r2SCAN+rVV10 gives ZrBr4 adsorbate on a hydroxylated α-Al2O3(0001) surface with a bridging OH coverage of 15.3 per nm² (coverage 0.73 per nm², intact) a minimum Zr-O distance between adsorbate Zr and surface O of 2.23 angstrom, a closest H···Br hydrogen-bonding contact, surface O-H as donor of 2.30 angstrom and a largest Δd(Br-Zr) on adsorption of 0.254 angstrom.